First-principles data

Calculations on TaC(100) [Fm-3m]/TaB2(10-12) [P6/mmm] with r²SCAN+rVV10 yield a work of separation of 3.52 J/m², a shortest distance across of 2.13 Å and a contact potential of -0.498 eV.
With r²SCAN+rVV10, we obtain for HfN(100) [Fm-3m]/Hf(10-11) [P63/mmc], fit 4 a work of separation of 2.84 J/m², a shortest distance across of 2.34 Å and a contact potential of -1.84 eV.